{"formula": "monoclinic hafnium dioxide", "case": "titanium replacing hafnium complexed with a nitrogen interstitial defect, charge +3, atom: Ti with 6 O at 1.84 to 2.34 Å and 1 N at 2.29 Å, part of the defect", "xc": "r2SCAN ΔSCF", "remark": "such values missed their lab check, which had only other elements", "Ti 2p core-level shift with respect to Ti_Hf in the 0 charge state [eV]": 0.18, "initial-state Ti 2p binding-energy shift with respect to the Ti_Hf defect with charge 0 [eV]": 0.09, "final-state contribution to the Ti 2p core-level shift relative to Ti on the Hf site in charge state 0 [eV]": 0.09}
{"formula": "4H-carborundum", "case": "fluorine replacing carbon complexed with titanium replacing silicon, 4H polytype, charge -1, on the C site with 4 Si at 1.89 Å and the Si site with 4 C at 1.89 to 1.90 Å, atom: Ti with 3 C at 2.00 to 2.13 Å and 1 F at 2.04 Å, part of the defect", "xc": "PBEsol ΔSCF on r2SCAN geometries", "remark": "such values missed their lab check, which had only other elements; less sure, as charge may have moved towards the hole", "Ti 2p core-level shift with respect to Ti_Si in the 0 charge state [eV]": -0.95}
{"formula": "rutile titania", "case": "fluorine replacing oxygen complexed with a vacancy on the titanium sublattice, charge -3, atom: Ti with 5 O at 1.78 to 2.10 Å and 1 F at 1.95 Å, 1.9 Å from the defect", "xc": "HSE06 ΔSCF on r2SCAN geometries", "remark": "such values missed their lab check, which had only other elements", "Ti 2p binding energy shift with respect to the pristine bulk [eV]": -0.16}
{"formula": "HfSiO4", "sg": "I41/amd", "case": "La on Hf's site next to Ti on Hf's site, charge -1, atom: Ti with 8 O at 1.96 to 2.69 Å, part of the defect", "xc": "PBEsol ΔSCF on r2SCAN geometries", "remark": "such values missed their lab check, which had only other elements", "Ti 2p core-level shift with respect to Ti_Hf in the 0 charge state [eV]": -0.28}